{"formula": "orthorhombic bismuth oxysulfide", "sg": "Pnnm", "case": "Ti_Bi center", "xc": "the study of a defect (r²SCAN, against HSE06's band edges)", "defect formation energy E_f (EF at midgap, most favorable chemical potentials) [eV]": 1.27}
{"formula": "olivine-type cadmium orthogermanate", "xc": "HSE06 hybrid DFT", "magnetic moment [Bohr magnetons per atom]": 0.00}
{"formula": "L12 MnPd3", "sg": "Pm-3m", "case": "(111) surface", "xc": "r2SCAN meta-GGA", "adsorption energy of intact H2 (r²SCAN) [eV]": -0.26}
{"formula": "cubic HfPd3", "sg": "Pm-3m", "xc": "r2SCAN meta-GGA", "density ρ [g cm⁻³]": 13.10, "E_compound − E_competing phases [meV atom⁻¹]": 16, "cohesive energy [eV per atom]": 5.53, "Fermi-level density of states [per eV per atom]": 0.13}
{"formula": "triclinic Ag8ScAl7O16", "sg": "P1", "xc": "r2SCAN meta-GGA", "density ρ [g cm⁻³]": 5.38, "E_compound − E_competing phases [meV atom⁻¹]": 108, "cohesive energy [eV per atom]": 5.16}
{"formula": "CaNi", "sg": "Cmcm", "xc": "r2SCAN meta-GGA", "bulk elastic modulus [GPa]": 47}
{"formula": "LiMgCuAl", "sg": "F-43m", "xc": "r2SCAN meta-GGA", "magnetic moment [Bohr magnetons per atom]": 0.00}
{"formula": "MnAu3In20Se32", "sg": "Fmm2", "xc": "r²SCAN+rVV10", "density ρ [g cm⁻³]": 5.75, "E_compound − E_competing phases [meV atom⁻¹]": 29, "cohesive energy [eV per atom]": 3.37, "Fermi-level density of states [per eV per atom]": 0.08}
{"formula": "monoclinic Sc3ZrO", "sg": "Cm", "case": "(11-1) face", "xc": "r2SCAN meta-GGA", "γ_surf [J m-2]": 1.50}
{"formula": "rhombohedral Zr3Ru4In", "sg": "R-3m", "case": "(12-38) face", "xc": "r2SCAN meta-GGA", "γ_surf [J m-2]": 2.42}
{"formula": "hexagonal BaAuAs", "sg": "P6_3/mmc", "case": "(10-12) face", "xc": "r2SCAN meta-GGA", "E_vac − EF [eV]": 3.09}
{"formula": "Ba8Mn8O23", "sg": "Amm2", "case": "neutral O vacancy", "xc": "r²SCAN+U", "total magnetic moment change ΔM upon vacancy formation [Bohr magnetons]": 0.00}